Simulation summary

formula	space group	theory	result
hexagonal TiAgGa	P63/mmc, hexagonal	hybrid DFT (HSE06)	theoretical band-gap energy 0.00 eV
TlScF6	R-3	DFT (r2SCAN)	electron effective mass 0.88 m₀